trigonal Mo3PtS7Te (P3m1) was studied in HSE06+D3(BJ), where its cell volume per atom equals 17.7 A^3/atom. Within OFR2, TaNb3PN3 (Cm) (remark: doubtful: it includes the strain energy of another functional's geometry) is found to have an E_f of -1.11 eV/atom. Within DFT-r2SCAN, RbNaCdO2 (C2/m) is found to have a density of 4.561 g/cm³, an average nearest-neighbour interatomic distance of 2.292 Å, a cell length a of 12.12 Å, a unit-cell edge length b of 3.862 Å, a c-axis lattice parameter of 8.005 Å and a ∠(a, c) of the conventional cell of 100.8 deg. tetragonal W2GeSi3 (P4/nmm) was studied in DFT-HSE06 (remark: doubtful: it includes the strain energy of another functional's geometry), where its E_f equals -0.25 eV/atom. tetragonal Ti2GaSn (I-4m2) was studied in DFT-HSE06, where its theoretical bandgap energy equals 0.00 eV. Within DFT-r2SCAN, tetragonal NaGaO2 (sodium gallate) (I-42d) (biaxially strained by -3% in the (100) plane, cell otherwise fixed) is found to have an average nearest-neighbour interatomic distance of 1.938 Å, a shortest Ga nearest-neighbour distance of 1.830 Å and a maximum first-shell bond length around gallium of 1.836 Å. rhombohedral Ra4As3PH4 (R3m) was studied in TM, where its E_f equals -0.70 eV/atom. Within DFT-r2SCAN, orthorhombic HfTa3Pt8 (Immm) is found to have a D(E) averaged from about 0.4 eV below to about 0.4 eV above E_F of 0.308 states/eV per atom and a maximum zone-centre vibrational frequency of the computational cell of 178.9 cm^-1. Within PET-OMAD-S (machine-learned potential), tetragonal Pd5In (P4/mmm) (remark: doubtful: the cell is unstable against strain in DFT) is found to have a single-crystal elastic constant C11 of 151.8 GPa, a single-crystal elastic constant C12 of 194.8 GPa, a single-crystal elastic constant C13 of 153.0 GPa, a single-crystal elastic constant C33 of 227.9 GPa and a single-crystal elastic constant C44 of 75.59 GPa. SnSi3 (Cmcm) (-2% biaxial strain in the (001) plane) was studied in SG4, where its cell volume per atom equals 22.3 A^3/atom. MgBePb2P2As2 (P1) was studied in SevenNet-0 (machine-learned potential), where its E_f equals 0.00 eV/atom. Within DFT-r2SCAN, trigonal PtPdNi2Si2 (P3m1) is found to have a cell length a of 3.842 Å, a c-axis lattice parameter of 6.281 Å, a density of 9.823 g/cm³ and an average nearest-neighbour interatomic distance of 2.310 Å. Within DFT-PBEsol, hexagonal Zr3PtCu2Al3 (P-62m) is found to have an E_f of -0.67 eV/atom. Within PBEsol+D3, trigonal HgCd3SeTe3 (P3m1) is found to have an E_f of -0.27 eV/atom. PbGe9 (Cm) was studied in DFT-HSE06, where its E_f equals 0.08 eV/atom. hexagonal Ru3Pd3Ge2Si (P-6) was studied in PET-OMAD-S (machine-learned potential), where its E_f equals -0.27 eV/atom.